With HSE12, we obtain for Pb3CdSSe3 [Imm2] ((001) in-plane biaxial strain of +1%, no out-of-plane cell relaxation) a theoretical E_gap of 1.60 eV.